Calculated properties

[PBEsol] La2Ag2SiSn [P3m1], N(i)^{×}, 24-atom supercell: maximum displacement of a host atom from its unrelaxed position = 0.893 Å
[HSE06] Ti4In [Immm], (010) surface, 5.8 Å film (remark: doubtful: it includes the strain energy of another functional's geometry): E_surf = 2.0 J/m2
[LDA] WC-type HfS(11-20) surface, 10.1 Å thick film: E_vac − E_F = 3.9 eV
[mBEEF] W2V2S5Te3 [P3m1], Sb substituting for W (next to 6 Te), 1 in 6: density of electronic states g(E) within roughly 0.4 eV on either side of the Fermi level = 0.370 states/eV per atom, spin polarisation near the Fermi level = 10.50 %, net spin magnetization integrated over the cell = 6.079 μ_B, largest on-site spin moment = 1.295 μ_B
[HSE06] MgCu5 [P6/mmm], Mn substituting for Mg, 1 in 6: density of electronic states g(E) within roughly 0.4 eV on either side of the Fermi level = 0.267 states/eV per atom, spin polarisation near the Fermi level = -0.66 %, net spin magnetization integrated over the cell = 4.609 μ_B, largest on-site spin moment = 4.667 μ_B
[r2SCAN] Zr5Fe4Co intermetallic [P4/mmm], (110) surface plane, 6.6 Å thick film: net spin moment = 0.5 μB/atom
[r2SCAN] LaFe5Al7 intermetallic [C2], Au(Fe) (next to 7 Al and 3 Fe), 1 out of 10: density of electronic states g(E) within roughly 0.4 eV on either side of the Fermi level = 0.472 states/eV per atom, spin polarisation near the Fermi level = -33.65 %, net spin magnetization integrated over the cell = 20.38 μ_B, largest on-site spin moment = 2.812 μ_B
[HSE06] In3GaN2As2 [Amm2], neutral In vacancy (site 1 of 2), 32-atom cell: density of electronic states g(E) within roughly 0.4 eV on either side of the Fermi level = 0.207 states/eV per atom